Calculated properties

| Crystal | Symmetry | System | Theory | Result |
|---|---|---|---|---|
| monoclinic MgVO2 | C2/m | uniaxial strain ε = +2% along [100] | WC | largest atomic spin magnetic moment 1.971 μ_B |
| GeO | Imm2 | - | rVV10 | average volume per atom 19.8 Å³/atom |